Computed values

Crystal; System; Theory; Remark; Result
YAG (Al₅Y₃O₁₂); Ti substituting for Al (TiAl), Wyckoff 16a site with 6 O neighbours, mean distance 1.92 Å, chemical potentials set to the elemental phases; hybrid DFT (HSE06); "a hybrid suits this metal reservoir poorly; not checked against measurements"; "formation energy (EF = Eg/2) -0.77 eV; favored charge state for the Fermi level at the gap center 1 e; formation energy in the +1 charge state with the Fermi level at the valence band maximum -3.92 eV; formation energy in the 0 charge state with the Fermi level at the valence band maximum 0.25 eV; formation energy in the -1 charge state with the Fermi level at the valence band maximum 6.38 eV"
gas-phase formation of TaClI₄ and SiH₂ClI from TaI₅ and SiH₂Cl₂ via ligand exchange; -; transition-state theory with Eckart tunneling on r2SCAN-D4//ωB97X-D3(BJ); not checked against measurements; "log₁₀ of the second-order rate constant (cm³ molecule⁻¹ s⁻¹) in the infinite-pressure limit at 100 °C -26.0; log₁₀ of the second-order rate constant (cm³ molecule⁻¹ s⁻¹) in the infinite-pressure limit at 200 °C -23.7; log₁₀ of the second-order rate constant (cm³ molecule⁻¹ s⁻¹) in the infinite-pressure limit at 300 °C -22.2; log₁₀ of the second-order rate constant (cm³ molecule⁻¹ s⁻¹) in the infinite-pressure limit at 400 °C -21.2"